Calculated properties

## cubic CoSi (P213), B20 structure, (001)[010] shear, other stresses relaxed
GGA-PBEsol results
τ_true at shear strain γ = 16.6%: 16.0 GPa
τ_true at shear strain γ = 17.5%: 15.8 GPa
τ_true at shear strain γ = 21%: 10.9 GPa

## tetragonal BaTiO3 (P4mm), tetragonal perovskite, shear loading on (010) toward [101] with all other stresses fully relaxed
r²SCAN results
remark: in r2SCAN the structure is unstable, or nearly so, even before it's strained; the structure may change to another form before the highest stress
τ_true at shear strain γ = 31.5%: 11.7 GPa
τ_true at shear strain γ = 35%: 12.2 GPa
τ_true at shear strain γ = 35.9%: 12.3 GPa

## cubic LiF (Fm-3m), (110)[1-10] shear loading, all other σ_ij = 0
r²SCAN results
τ_true at shear strain γ = 1.4%: 0.66 GPa
τ_true at shear strain γ = 3.5%: 1.65 GPa
τ_true at shear strain γ = 7%: 3.27 GPa
τ_true at shear strain γ = 10.5%: 4.60 GPa

## orthorhombic TiSi2 (Cmcm), C49 structure, axes a < c < b, shear on (010) along [001], all other stresses relaxed
r²SCAN results
τ_true at shear strain γ = 18.5%: 16.4 GPa
τ_true at shear strain γ = 19.2%: 16.4 GPa
τ_true at shear strain γ = 20.1%: 16.2 GPa
τ_true at shear strain γ = 21%: 15.6 GPa

## orthorhombic Ni2Si (Pnma), Co2Si structure with b < a < c, sheared on the (101) plane in the [010] direction, remaining stresses relaxed to zero
r²SCAN results
τ_true at shear strain γ = 19.2%: 9.39 GPa
τ_true at shear strain γ = 21%: 8.91 GPa

## cubic InAs (F-43m), (110)[001] shear loading, all other σ_ij = 0
r²SCAN results
τ_true at shear strain γ = 21%: 7.69 GPa
τ_true at shear strain γ = 24.5%: 8.68 GPa
τ_true at shear strain γ = 26.2%: 9.10 GPa
τ_true at shear strain γ = 27.1%: 9.24 GPa
τ_true at shear strain γ = 28%: 9.18 GPa

## BN (P63/mmc), layered hexagonal structure, in shear on (10-10) along [-12-10], other stresses relaxed
rev-vdW-DF2 results
remark: past the first instability in r2SCAN+rVV10
τ_true at shear strain γ = 3.5%: 11.9 GPa
τ_true at shear strain γ = 7%: 23.6 GPa
τ_true at shear strain γ = 10.5%: 35.0 GPa
τ_true at shear strain γ = 14%: 45.8 GPa
τ_true at shear strain γ = 17.5%: 56.1 GPa
τ_true at shear strain γ = 21%: 65.1 GPa

## cubic GaSb (F-43m), (111)[11-2] shear test under a steady hydrostatic tensile preload of 2 GPa, otherwise free to deform, stress and strain zeroed after preloading
RPBE results
τ_true at shear strain γ = 1.4%: 0.30 GPa
τ_true at shear strain γ = 3.5%: 0.74 GPa
τ_true at shear strain γ = 7%: 1.40 GPa
τ_true at shear strain γ = 10.5%: 1.97 GPa
τ_true at shear strain γ = 14%: 2.45 GPa
τ_true at shear strain γ = 17.5%: 2.85 GPa

## BP (F-43m), in shear on (111) along [11-2], other stresses relaxed
RPBE results
τ_true at shear strain γ = 42%: 26.0 GPa
τ_true at shear strain γ = 45.5%: 26.3 GPa
τ_true at shear strain γ = 46.4%: 26.4 GPa